Computed values

compound  case  theory  remark  reaction energy from the separated reactants to the adsorbed products [eV]
TiN(100) (clean surface)  reaction [C5H7O2]* + Ru(C6H6)(chd) → [C5H7O2]Ru(C6H6)* + chd (Ru(C6H6)(chd) = (benzene)(1,3-cyclohexadiene)ruthenium) at a full inhibitor layer of acetylacetone (enol) (bound by Hacac → C5H7O2* + ½ H2; 3.4 per nm²), less one molecule per cell,, supercell area of 1.78 nm²  rev-vdW-DF2//r2SCAN+rVV10  not checked against measurements  1.07